orthorhombic MnCrP in Pnma, no. 62; r2SCAN; ρλ along the worst axis 84.5 ×10⁻¹⁶ Ω m²
monoclinic Be2(PO4)(OH)·2H2O in P21/c, no. 14; r²SCAN+rVV10; convex hull distance ΔE_hull 0.0 meV/atom; cohesive energy E_c 4.82 eV/atom; theoretical density 2.07 g/cm3
trigonal In2PtPd3Te6 in P-3m1, no. 164; r²SCAN+rVV10; lightness (L*) 83; CIE a* -1; CIE b* 3; C* 4
tetragonal NiBaSe2 in P4/nmm, no. 129; r2SCAN; Bader volume averaged over Ba sites 26.8 Å3; Bader volume averaged over Ni sites 12.6 Å3; Bader volume averaged over Se sites 30.6 Å3
Zr8C3N4 in C2/m; r2SCAN; imaginary part of the interband dielectric function at 0.5 eV 52; imaginary part of the interband dielectric function at 0.75 eV 44; imaginary part of the interband dielectric function at 1 eV 36; imaginary part of the interband dielectric function at 1.25 eV 26; imaginary part of the interband dielectric function at 1.5 eV 17; imaginary part of the interband dielectric function at 2 eV 15
tetragonal ZnAuSc2 in P4/mmm, no. 123; r2SCAN; B_0 97 GPa
monoclinic CrSbI6 in C2, no. 5; HSE06; maximum absolute site-projected moment within Cr spheres 3.17 Bohr magnetons
triclinic SnRbS3 in P-1, no. 2; r²SCAN+rVV10; volume per atom 28.1 Å3/atom
AlWO4 in P21/c; r²SCAN+U; 11 component of the elastic stiffness tensor in Voigt notation 390 GPa; 12 component of the elastic stiffness tensor in Voigt notation 179 GPa; 13 component of the elastic stiffness tensor in Voigt notation 147 GPa; 22 component of the elastic stiffness tensor in Voigt notation 335 GPa; 23 component of the elastic stiffness tensor in Voigt notation 183 GPa; 33 component of the elastic stiffness tensor in Voigt notation 471 GPa
orthorhombic CaNaK2Cl5 in Cmc21, no. 36; r²SCAN+rVV10 shifted to the HSE06 gap; energy at which direct absorption first reaches 1 per micrometre 6.49 eV; calculated onset–gap separation (E_onset − E_gap) 0.08 eV; energy at which direct absorption first reaches 10 per micrometre 7.29 eV; direct contribution to the absorption coefficient at 589 nm 0.00 per μm; ideal solar cell efficiency for a 0.5 μm thick absorber with direct absorption only 0.0 %
BaCeUS6 in P-31c; r²SCAN+rVV10; volume per atom 29.6 Å3/atom
Y5ScSe6 in C2/m; r2SCAN (remark: metallic, and in good metals electrons carry most of the heat); Pugh's ductility index (B/G) 2.28; speed of longitudinal sound waves 4.83 km s⁻¹; transverse elastic wave velocity v_t 2.54 km s⁻¹; mean sound speed 2.84 km s⁻¹; Debye temperature 296 K; minimum lattice thermal conductivity 0.68 W m-1 K-1
double perovskite RhMgLa2O6; r2SCAN; net magnetization 0.10 Bohr magnetons per atom
Li2MnIrO6 in C2; r²SCAN+U; magnitude of the spin contribution to the manganese magnetic moment in the presence of SOC 2.58 Bohr magnetons; magnitude of the spin contribution to the iridium magnetic moment in the presence of SOC 1.01 Bohr magnetons; magnitude of the spin contribution to the oxygen magnetic moment in the presence of SOC 0.19 Bohr magnetons
tetragonal PaTbGe2O8 in I-4m2, no. 119; r2SCAN; Tb 5d orbital occupancy per atom 1.1; centre of gravity of the occupied Tb 5d states with respect to the top of the valence band -2.41 eV; Pa 6d orbital occupancy per atom 1.5; centre of gravity of the occupied Pa 6d states with respect to the top of the valence band -3.04 eV; Pa 5f orbital occupancy per atom 1.4; centre of gravity of the occupied Pa 5f states with respect to the top of the valence band -1.77 eV
Y13Co2 in P-1; r2SCAN; 11 component of the elastic stiffness tensor in Voigt notation 71.2 GPa; 12 component of the elastic stiffness tensor in Voigt notation 23.2 GPa; 13 component of the elastic stiffness tensor in Voigt notation 22.8 GPa; 22 component of the elastic stiffness tensor in Voigt notation 69.3 GPa; 23 component of the elastic stiffness tensor in Voigt notation 23.4 GPa; 33 component of the elastic stiffness tensor in Voigt notation 69.7 GPa